Simulation summary

RPBE at r2SCAN's lattice gives an O monovacancy paired with a H interstitial in bixbyite Sc2O3 (C1-symmetric defect with net charge -1) a mean distance from H to 2 Sc neighbours (for the defect's H, 80-site cell, one k-point) of 1.973 Å.